DFT results

At the r2SCAN level, Rb₂ScAl₉C₂Se₁₂ (space group P4̄m2, No. 115) shows a bulk modulus of 73 GPa.
According to r2SCAN, CsThHf₄Zr₄N₁₀ (space group P3̄m1, No. 164) has a bulk modulus of 195 GPa.
According to r2SCAN+U+rVV10, GdTi₁₄Ge₁₆TaO₄₈ (space group R3, No. 146) has a bulk modulus of 48 GPa.
As measured, GeO2 (argutite, P42/mnm) has a bulk modulus of 258 GPa (isothermal). According to r2SCAN+rVV10, GeO₂ (space group P3̄m1, No. 164) has a bulk modulus of 85 GPa.
According to r2SCAN+rVV10, Ga₇AlP₈ (space group F4̄3m, No. 216) has a bulk modulus of 90 GPa.
At the r2SCAN level, ScZr₁₁N₁₆ (space group Cm, No. 8) shows a bulk modulus of 187 GPa.
According to r2SCAN+rVV10, Al₂SbAs (space group Pmm2, No. 25) has a bulk modulus of 66 GPa.
According to r2SCAN, RhTc₂O₆ (space group P4₂/mnm, No. 136) has a bulk modulus of 258 GPa.
According to r2SCAN+U, FeGa₂O₄ (space group I4₁/amd, No. 141) has a bulk modulus of 191 GPa.
At the r2SCAN+U level, AlWO₄ (space group P2₁/c, No. 14) shows a bulk modulus of 249 GPa.
According to r2SCAN+rVV10, Pb₂BiO₂I₂F (space group P4/nmm, No. 129) has a bulk modulus of 32 GPa.
At the r2SCAN level, Rb3Cr7O12 (space group C2/m) shows a bulk modulus of 125 GPa.
At the r2SCAN level, SrHf18C4N17 (space group C2/m) shows a bulk modulus of 170 GPa.
At the r2SCAN+rVV10 level, CuIn₃₁P₃₁I (space group R3m, No. 160) shows a bulk modulus of 69 GPa.
At the r2SCAN+rVV10 level, ScInSe₂ (space group P6₃/mmc, No. 194) shows a bulk modulus of 48 GPa.
At the r2SCAN level, SrCaYRuO₆ (space group Pc, No. 7) shows a bulk modulus of 150 GPa.
At the r2SCAN level, CaMn(BO3)2 (space group R-3c) shows a bulk modulus of 138 GPa.
At the r2SCAN level, Cs₈Mg₃₂Sb₃As₂₁ (space group P4/mmm, No. 123) shows a bulk modulus of 29 GPa.
At the r2SCAN level, CaAuSb (space group P63mc) shows a bulk modulus of 50 GPa.
According to r2SCAN, Zr₄NbSi₄ (space group Pnma, No. 62) has a bulk modulus of 150 GPa.
At the r2SCAN level, Ba₂PdAl₂Si₃S₁₂ (space group I4/mcm, No. 140) shows a bulk modulus of 26 GPa.
According to r2SCAN, ThOsAlH₂ (space group P6₃/mmc, No. 194) has a bulk modulus of 130 GPa.
At the r2SCAN+U level, MnAlBO₄ (space group Pnma, No. 62) shows a bulk modulus of 177 GPa.
In the lab, V2O5 (Pmmn) shows a bulk modulus of 50 GPa. At the r2SCAN+U level, V₂O₅ (space group P4̄m2, No. 115) shows a bulk modulus of 71 GPa.